Q: What does r2SCAN+rVV10 give for one Ar atom in amorphous InGaZnO4 (at one cell's bottleneck, centred 0.75 Å from the nearest atom of the undisturbed glass, closest contact Ar to In 2.70 Å, at the transition state) (remark: a learned potential made the glass; bonds of the glass change; the gas only turns or shifts at the saddle; a lower path may be missing)?
A: The Bader charge of Ar is -0.03 e, the largest displacement of an atom of the glass is 2.21 Å, the strain energy of the glass is 3.47 eV and the strain energy that stays once the gas is removed is 1.82 eV.

Q: What does r2SCAN+rVV10 give for one Ar atom in Hf2Si2O5N2 glass (at one cell's lowest site, centred 2.61 Å from the nearest atom of the undisturbed glass, closest contact Ar to O 2.81 Å, at rest) (remark: a learned potential made the glass)?
A: The Bader charge of Ar is -0.02 e, the largest displacement of an atom of the glass is 0.22 Å and the strain energy of the glass is 0.10 eV.

Task: estimate the DFT-r2SCAN result for an excess argon atom in a-TiSi (in one cell, at the highest saddle of the easiest endless path, with nearby atoms Ti 2.31, Ti 2.33, Ti 2.38, Ti 2.52, Ti 2.92 Å away) (remark: a learned potential made the glass).
Answer: Bader charge of Ar -0.39 e, rough partial volume of Ar 28.3 Å³ and largest displacement of a host atom (one of Si) 1.08 Å

Task: estimate the DFT-r2SCAN result for an excess argon atom in a-Ta36Si14N50 (in one cell, at the most stable site, with nearby atoms N 2.59, N 2.64, N 2.68, N 2.70, Ta 2.85, Si 2.87, N 2.88, N 2.90, Ta 2.93, N 2.95, Si 2.97, Ta 3.12, Ta 3.16, Ta 3.41 Å away) (remark: a learned potential made the glass).
Answer: Bader charge of Ar -0.09 e, rough partial volume of Ar 13.0 Å³ and largest displacement of a host atom (one of Ta) 0.71 Å

Task: estimate the r2SCAN+rVV10 result for one Ar atom in LaAlO3 glass (at one cell's lowest site, centred 2.12 Å from the nearest atom of the undisturbed glass, closest contact Ar to O 2.85 Å, at rest) (remark: a learned potential made the glass; bonds of the glass change; counted from a lower form of the glass; a structure isn't fully relaxed).
Answer: Bader charge of Ar -0.03 e, largest displacement of an atom of the glass 1.30 Å and strain energy of the glass 0.32 eV

Q: What does DFT-r2SCAN give for interstitial Ar diffusion in Ru2Al3 [I4/mmm] (at the highest saddle for diffusion within the (001) plane, Ar next to 2 Ru and 3 Al)?
A: The Bader charge of Ar is -0.47 e and the Bader volume of Ar is 13.6 Å³.